{"compound": "rhombohedral BiFeO3", "space_group": "R3c", "method": "derived from the RPA on the spins' coupling (on r²SCAN+U's orbitals)", "absolute difference in energy between parallel spins and the best other order by the RPA [meV per magnetic atom]": 190}